formula & system & method & remark & core-level W 4f7/2 binding-energy shift (relative to W bonded to 6 F in gaseous WF6, after adding the adsorbate-free surface's work function) [eV] \\
\hline
bare Mo(110) surface & W atom (in F5W; bonded to 5 F, and to 2 Mo of the surface) of the adsorbed product of the step WF6 → WF5* + F*, surface coverage 0.89 nm⁻² & RPBE ΔSCF on r2SCAN+rVV10 geometries & not checked against measurements; the product may have lower forms; less sure for a transition metal in a compound & -7.93 \\